Computed values

We ran SevenNet-l3i5 (machine-learned potential) on MnNi3Al2 (space group P4/mmm) and found that its heat of formation is -0.45 eV per atom.

We ran rMS-RPBEl on NdCuGa3 (space group I4mm) and found that its heat of formation is -0.57 eV per atom.